1. amorphous SiO2 with 4.1 OH/nm², reaction O-H* + Ru(acac)2(CO)2 → O-Ru(acac)(CO)2* + Hacac (Ru(acac)2(CO)2 = bis(acetylacetonato)dicarbonylruthenium) at a full inhibitor layer of acetic acid (bound by AcOH + OH* → C2H3O2* + H2O; 3.4 per nm²), supercell area 1.45 nm², p_gas = 10 Pa: transition-state theory on optB88-vdW//r2SCAN+rVV10 (remark: not checked against measurements; crowded by its periodic images; from a constrained structure, not a true saddle; one patch of a glass that a learned potential made; other bonds change too; the slab has a lower form; with estimated vibrations) base-10 logarithm of the per-site net rate in s⁻¹ at 150 °C, assuming no competing reactions -15.5, base-10 logarithm of the per-site net rate in s⁻¹ at 250 °C, assuming no competing reactions -12.6, base-10 logarithm of the per-site net rate in s⁻¹ at 350 °C, assuming no competing reactions -11.3